Computed values

K2BiAsSnS6 (P3) / RPBE (remark: doubtful: it includes the strain energy of another functional's geometry) / ΔE_mix vs. P-3 K2As2SnS6 and P-3 K2Bi2SnS6 25.91 meV/atom